With PBEsol, we obtain for the lead zinc sulfide PbZnS2 [Pmn21] (remark: without LO-TO splitting) a highest optical phonon frequency at Γ of 335 1/cm.